A surface Cu atom (bonded to 9 Cu, and to Mo of the adsorbate; 0.1 Å above the adsorbate-free surface's top heavy atom) beside the adsorbed product of the step MoO2Cl* → MoO2* + Cl* (earlier: MoO2Cl2 dissociates at its bond to Cl) on adsorbate-free Cu(111) (surface coverage 1.14 nm⁻²) was studied in r2SCAN+rVV10 (remark: the product may have lower forms), where its Cu-Cu bond length (min) equals 2.45 Å, its maximum Cu–Cu bond length equals 2.55 Å and its Cu(surface)-Mo(adsorbate) bond distance equals 3.02 Å.